Formula & Space group & System & Method & Remark & Result \\
\hline
monoclinic MnBiSe₃(100) & P2₁/m, No. 11 & 12.0 Å thick layer & DFT-HSE06 & - & theoretical energy gap 0.0 eV \\
rhombohedral strontium hexafluorogermanate(11-20) & R-3m, No. 166 & 10.7 Å thick layer & DFT (LDA) & - & IP 9.6 eV \\
monoclinic PdCsBr₃ & C2/m, No. 12 & - & HSE12+SOC & - & theoretical smallest valence-to-conduction band gap at the same k-point 3.126 eV; directionally averaged hole effective mass (harmonic mean) 2.195 m_e \\
tetragonal In₃Cs & I-4m2, No. 119 & - & DFT (LDA) & - & theoretical energy of the lowest unoccupied state relative to the highest occupied state 0.052 eV \\
monoclinic In₆N₂P₃Sb & Pm, No. 6 & S-for-P substitution (S(P)) (site 2 of 3), 1/6 substitution & DFT-PBEsol & - & energy of substitution -0.7 eV \\
monoclinic Al₃AuLa₃ & C2/m, No. 12 & neutral La vacancy (V(La)) (next to 5 Al, 4 Au and 2 La), 42-site supercell & DFT-HSE06 & - & density of states within about 0.4 eV of the Fermi energy 0.541 states/eV per atom \\
rhombohedral GaCs₃F₆(11-20) & R-3, No. 148 & 6.7 Å thick layer & DFT-r2SCAN & - & IP 6.8 eV \\
hexagonal AlTa₂ZrC₂ & P6₃/mmc, No. 194 & - & DFT-r2SCAN & - & density of states within about 0.4 eV of the Fermi energy 0.268 states/eV per atom \\
cubic NiTi₂ & Fd-3m, No. 227 & Ag-for-Ti substitution (Ag(Ti)) (6-fold site), 1/16 substitution & PBEsol+DMFT & - & largest long-lived d-shell local moment in the paramagnetic state 0.280 Bohr magnetons; largest instantaneous d-shell moment m_inst 1.679 Bohr magnetons \\
tetragonal ZnRuHf₂(110) & P4/mmm, No. 123 & 9.1 Å thick layer & PET-MAD-S 1.6 (machine-learned potential) & - & γ_surf 1.9 J/m^2 \\
tetragonal Au₂MgCaBa & I-4m2, No. 119 & neutral Ba vacancy (V(Ba)), 25-site supercell & HISS & - & density of states within about 0.4 eV of the Fermi energy 0.483 states/eV per atom \\
tetragonal GaCuPd₆ & P4/mmm, No. 123 & neutral antisite Ga on the Cu sublattice (Ga(Cu)), 32-atom simulation cell, with respect to the elemental phases & DFT-HSE06 & doubtful: it includes the strain energy of another functional's geometry & formation energy E_f -1.8 eV \\
K2NaInP2 & C2/c & C substituting for P, 1 in 8 & DFT-HSE06 & - & theoretical widest band gap in the vicinity of the Fermi level 1.367 eV; theoretical energy of the lowest unoccupied state relative to the highest occupied state 1.367 eV; M_tot per cell 1 Bohr magnetons; largest on-site spin moment 0.593 Bohr magnetons \\
monoclinic AgAu₈Pd₂(100) & C2/m, No. 12 & 14.0 Å thick layer & SG4 & doubtful: it includes the strain energy of another functional's geometry & γ_surf 1.6 J/m^2 \\
rhombohedral Al₉YCa₂ & R-3m, No. 166 & neutral Al vacancy (V(Al)) (site 1 of 3), 48-atom simulation cell, with respect to the elemental phases & PET-OMat-S (machine-learned potential) & - & formation energy E_f 1.3 eV \\
trigonal HfZnN₂(11-20) & P3m1, No. 156 & 9.7 Å thick layer & vdW-DF2 & - & IP 4.4 eV \\
monoclinic Os₂PbSnBa₂O₁₂ & C2, No. 5 & - & DFT (LDA) & - & total magnetic moment per atom 0.0 μB/atom \\
half-Heusler RhHfAs(110) & - & 10.6 Å thick layer & GAM & - & theoretical energy gap 0.0 eV \\
tetragonal CuCsF₃(100) & I4/mcm, No. 140 & 12.9 Å thick layer & DFT-PBEsol & doubtful & density of states within about 0.2 eV of the Fermi energy 0.219 states/eV per atom \\
tetragonal VTaSi₂As₂ & P4mm, No. 99 & - & SCAN+rVV10 & - & density of states within about 0.4 eV of the Fermi energy 0.239 states/eV per atom \\
tetragonal GaCo₂Fe & P4/mmm, No. 123 & neutral Ga vacancy (V(Ga)), 32-atom simulation cell, with respect to the elemental phases & PET-OMat-S (machine-learned potential) & - & formation energy E_f 2.6 eV \\
trigonal Ga₂Ir₂LaSr(11-20) & P-3m1, No. 164 & 4.3 Å thick layer & HSEsol & - & workfunction 3.0 eV \\
orthorhombic Cu₂AgAsS₄ & Pmn2₁, No. 31 & - & PET-OMat-S (machine-learned potential) & - & formation enthalpy -0.2 eV atom⁻¹ \\
orthorhombic In₄NP₂As & Pmm2, No. 25 & Ge-for-P substitution (Ge(P)), 1/8 substitution & DFT-PBEsol & - & density of states within about 0.4 eV of the Fermi energy 0.174 states/eV per atom \\
Co6Ga5Ge & Cmmm & (010) surface, 6.0 Å film & DFT-PBEsol & - & mean distance to the closest neighbouring atom 2.406 Å; vertical distance between the film's topmost and bottommost nuclei 4.498 Å; smallest interatomic separation 2.338 Å \\
orthorhombic PdK₂S₂(010) & Cmc2₁, No. 36 & 5.7 Å thick layer & HISS+SOC & - & theoretical smallest valence-to-conduction band gap at the same k-point 2.850 eV \\
tetragonal In₃PtY₄ & P4/mmm, No. 123 & - & DFT-PBEsol & - & density of states within about 0.2 eV of the Fermi energy 0.580 states/eV per atom \\
tetragonal Cu₈Pd(100) & I4/mmm, No. 139 & 11.5 Å thick layer & DFT-HSE06 & - & theoretical energy gap 0.0 eV \\
2H-silver aluminium oxide & - & Mo-for-Ag substitution (Mo(Ag)), 1/8 substitution & r2SCAN+D3(BJ)-ATM & - & M_tot per cell 5 Bohr magnetons \\
rhombohedral SnAuSb & R3, No. 146 & Pt-for-Au substitution (Pt(Au)) (site 1 of 3), 1/12 substitution & DFT-r2SCAN & - & density of states within about 0.4 eV of the Fermi energy 0.454 states/eV per atom \\
orthorhombic caesium uranate & Cmmm, No. 65 & neutral U vacancy (V(U)), 28-site supercell & DFT-PBEsol & doubtful: a label or description may not fit the structure that was computed & average outward relaxation of the first-neighbor shell around the defect 0.781 Å \\
rhombohedral Sn₃Ag₄Se₈ & R-3m, No. 166 & neutral antisite Se on the Sn sublattice (Se(Sn)), 30-atom simulation cell, with respect to the elemental phases & DFT-r2SCAN & - & formation energy E_f 2.3 eV \\